Crystal	Symmetry	Functional	Occupation n_4d per Y atom	Centre of gravity of the occupied Y 4d states with respect to the Fermi energy [eV]	Occupation n_4d per Rh atom	Centre of gravity of the occupied Rh 4d states with respect to the Fermi energy [eV]	Occupation n_2p per B atom	Centre of gravity of the occupied B 2p states with respect to the Fermi energy [eV]
RhYBN	P4/nmm, #129	r2SCAN	1.6	-3.83	8.2	-3.14	2.1	-4.73